Computed values

When monoclinic AlLaPbS4 [P21, monoclinic] is calculated with r²SCAN, the V/N is 24.6 A^3/atom. We ran r²SCAN+U on BaAgCoF6 [F-43m] and found that its V/N is 13.7 A^3/atom.